Simulation summary

GaAuLi2 (F-43m, #216) by optB88-vdW -> density of states within about 0.2 eV of the Fermi level 0.298 states/eV per atom, mean Fermi velocity 10.20 10⁵ m/s
GeSSe (P3m1, #156), two-dimensional (2D) nanosheet, N = 2 layers by PBE+D3(BJ) (remark: doubtful) -> work function 5.9 eV